Crystal; Space group; Case; Theory; Remark; Result
orthorhombic SrCuMnGe2; F222; F222 order; DFT-r2SCAN; not the ground state; "near-Fermi-level density of states (DOS, window half-width ≈ 0.4 eV) 0.308 states/eV per atom; spin polarisation in the vicinity of the Fermi level 12.05 %; maximum local spin moment 3.967 Bohr magnetons"
Fe2Ni3Ge; P-3m1; -; DFT (LDA); doubtful: the cells may differ in a second way, such as a distortion that only some of them made, so their differences needn't come from the stated change; net spin moment 0.9 μB/atom